{"compound": "ordered In0.5Al0.5As", "space_group": "Amm2, orthorhombic", "method": "DFT-PBEsol", "mass density [g/cc]": 5.914, "nearest-neighbor distance averaged over all atoms [Å]": 2.720, "a-axis lattice constant [Å]": 5.439, "unit-cell edge length b [Å]": 5.487, "c [Å]": 5.487, "As-site bond distance averaged over the first neighbor shell [Å]": 2.901}